Computed values

Formula; System; Method; Remark; Result
H-covered Si(110) surface, apart from the reacting sites; reaction CH3* + H* → CH4(g) (recombinative desorption) at two bonded surface atoms (Si-CH3 and Si-H), surface cell area 1.25 nm²; HSE06-D3(BJ)//r2SCAN+rVV10; r2SCAN+rVV10 missed its lab check on barriers; "activation barrier relative to the start of the reaction pathway 3.00 eV; reverse activation barrier measured from the adsorbed final state 1.22 eV"
amorphous SiO2 with 4.1 OH per nm²; "etch step (*O)2SiF2 + HCOOH(g) → (*O)SiF2(OCHO) + *OH (HCOOH breaking the Si-O back bond; once the site has reacted with 1 HF), at the Si that starts bonded to F at 1.57, F at 1.58, O at 1.60 and O at 1.61 Å, whose 1.61 Å bond breaks, 1.45 nm² cell"; HSE06-D3(BJ)//r2SCAN+rVV10 with a ωB97M-V cluster correction; "r2SCAN+rVV10 missed its lab check on barriers; one patch of a glass that a learned potential made; one site of one small amorphous model; the surface is metastable, as it has a lower form"; "E(TS) − E(adsorbed reactants) 0.89 eV; ΔETS vs. isolated reactants 0.23 eV; backward activation energy Ea,b 0.10 eV"